Calculated properties

crystal & symmetry & functional & V/N [Å3/atom] \\
\hline
Cs3NaGe9 & P4 & r²SCAN & 40 \\
GeSi3O8 & C2 & r²SCAN & 14 \\
BaCdAsF & P4/nmm & r2SCAN+rVV10 & 23 \\
LuTc2SiC & Cmcm & r²SCAN & 14 \\